DFT results

GaAs in R-3m | GGA-PBEsol | elastic stiffness c44 36.44 GPa | Hill-averaged Poisson ratio 0.239 | empirically estimated Vickers hardness 6.127 GPa | longitudinal sound speed in the polycrystalline material 4.762 km s⁻¹ | isotropic aggregate V_S 2.789 km s⁻¹ | elastic-constant Debye temperature T_D 323.6 K; vs experimental value: GaAs (F-43m): longitudinal speed of sound = 5.09 km/s (298 K), transverse speed of sound = 3.35 km/s (300 K); GaAs (sphalerite, F-43m): Poisson's ratio = 0.29, Vickers hardness = 7.5 GPa (50 g load); GaAs (zincblende, F-43m): Debye temperature = 344 K (300 K)
Co2Ni2Mn in R-3m | PET-OMat-S (machine-learned potential) | elastic stiffness c44 85.07 GPa | Hill-averaged Poisson ratio 0.202 | longitudinal sound speed in the polycrystalline material 5.440 km s⁻¹ | isotropic aggregate V_S 3.324 km s⁻¹ | elastic-constant Debye temperature T_D 493.6 K